According to DFT-LDA, the Bi_Sb defect in Cu₃SbTe₄ (space group Pmn2₁) (sublattice concentration 1/4) has a density of states within about 0.4 eV of the Fermi energy of 0.475 states/eV per atom.